Calculated properties

Sr3NbN3 [Cmcm], on the lattice of Ca3NbN3 by vdW-DF-cx -> theoretical electronic band gap 0.51 eV